Calculated properties

| Compound | System | Theory | V Hirshfeld charge [e] | Hirshfeld charge on each methanethiolato ligand [e] | Integrated spin density on the V atom (Hirshfeld partitioning) | Hirshfeld spin population on each methanethiolato ligand |
|---|---|---|---|---|---|---|
| gaseous V(SMe)4⁻ | triplet, anion of: tetrakis(methanethiolato)vanadium | ωB97X-D3(BJ) | 0.18 | -0.29 | 1.83 | 0.04 |